NaLiZrF6 (P312)
functional: PET-OMat-S (machine-learned potential)
lowest Γ-point phonon frequency excluding acoustic modes (imaginary reported as negative): 113.5 cm^-1